Computed values

According to DFT-PBEsol, WGeSi(010) surface in Cm, no. 8 (9.2 Å thin film) has a mean nearest-neighbour (NN) spacing of 2.546 Å, an extent of the slab's atomic coordinates along the surface normal of 7.412 Å and a smallest interatomic separation of 2.495 Å.
According to vdW-DF, Al2NP(11-20) surface in R3m, no. 160 (7.0 Å thin film) (remark: doubtful: it includes the strain energy of another functional's geometry) has a surface energy γ of 0.6 J/m².